1. HfO2 (Pca21), Mg on Hf's site next to Y on Hf's site, in its lowest form at each charge: r²SCAN (remark: the supercell may bias an open shell's anisotropy; not checked against measurements) lowest principal value of the elastic dipole (positive if it expands the crystal) (charge 0) -1.4 eV, middle principal value of the elastic dipole (positive if it expands the crystal) (charge 0) 14.2 eV, highest principal value of the elastic dipole (positive if it expands the crystal) (charge 0) 19.9 eV
2. IrO2 (P42/mnm), B trapped at a vacancy of O, B next to 3 O, host Ir displaced off the lattice sites, including the vacancy's formation, B taken from α-rhombohedral B, removed O referred to the pure element: r²SCAN (remark: not checked against measurements) solution energy (without zero-point energy) 2.43 eV
3. borophosphosilicate glass with three B and two P to 14 Si (modelled as Si28B6P4O75), reaction P-O + HCl → P-Cl + H-O of one molecule with one P-O bond, at one 1.56 Å bond picked as typical, with the attacked P bonded to 4 O, and the leaving O to 1 P and 1 Si at an angle of 147° to the bond: r2SCAN+rVV10 (remark: the glass is a bond-switching model) zero-point correction to the energy of the molecule beside the bond before it reacts (relative to the free gas and the empty glass) 0.07 eV, zero-point correction to the reaction energy (from the free gas and the empty glass) 0.13 eV
4. reaction Ru(dmbd)(CO)3* → Ru(CH3C(CH2)C(CH2)CH2)(CO)3* + H* on Ru(10-15) precovered with 11.8 H per nm², 1.69 nm² cell, dmbd: 2,3-dimethylbutadiene: optB88-vdW//rev-vdW-DF2 (remark: the same calculation in rev-vdW-DF2 missed its lab check on clean surfaces' barriers; the clean surface was searched harder than the layer; it binds differently on the clean surface) energy of the transition state less that on the clean surface, both relative to the gas 3.37 eV
5. an intermediate of the gas-phase protolysis SiCl(CH3)3 + PH3 → CH3Si(CH3)2PH2 + HCl, singlet, whose only reacting bonds are the old H-P and the new Si-P: ωB97X-D3(BJ) entropy at 298 K and 1 bar relative to the separated reactants -142.1 J/(mol K), Cl-P distance (additional bond between the two reactants) 2.48 Å, Cl-P Mayer bond order (additional bond between the two reactants) 0.51, total Hirshfeld charge on the first reactant's atoms -0.24 e
6. Ia-3 In<sub>2</sub>O<sub>3</sub> with 9.5×10²⁰ S atoms/cm³ occupying 2.08% of the O positions, regularly spaced neutral dopants, constrained to the pristine r2SCAN cell, no SO coupling: HSE06 on r2SCAN geometries (remark: not checked against measurements) band velocity relative to the undoped band's (corrected for the array's band folding, conduction band, at the level that one electron per dopant would reach) 1, spectral weight kept by the unfolded band (conduction band, at the level that one electron per dopant would reach) 97 %, share of the band on S (conduction band, at the level that one electron per dopant would reach) 1.3 %, share of the band on the replaced atom before doping (conduction band, at the level that one electron per dopant would reach) 1.0 %
7. wurtzite AlN, Sr-for-Al substitution, charge +2, spin 3/2, about Cs symmetry, nucleus: N with 4 Al at 1.87 to 1.89 Å, 2.78 Å from the atom with the most spin: r2SCAN on HSE06 geometries (remark: the ground state is unsure; in a test radical the isotropic part was over 25% off the all-electron value) isotropic ¹⁴N hyperfine coupling a 1.88 MHz, axial ¹⁴N hyperfine coupling b (A∥ = a + 2b) 1.51 MHz
8. non-crystalline MgAl<sub>2</sub>O<sub>4</sub>, one Ne atom, at one cell's bottleneck, in a ring of 2 Al, 2 Mg and 4 O atoms, centred 1.86 Å from the nearest atom of the undisturbed glass, closest contact Ne to Al 2.13 Å: r2SCAN+rVV10 (remark: not checked against measurements; a learned potential made the glass) barrier to permeation (highest point of the easiest path through the glass, relative to the free gas) 2.28 eV, barrier to diffusion (highest point of the easiest path through the glass, relative to the lowest site) 2.26 eV, zero-point correction to the barrier to permeation 0.05 eV